DFT results

## Be3H4F2 (space group C2, monoclinic)
DFT-r2SCAN results
formation energy per atom: -1.2 eV per atom

## MnFe3N4 (space group P-43m, cubic)
DFT-r2SCAN results
mean atomic volume: 11 Å³ per atom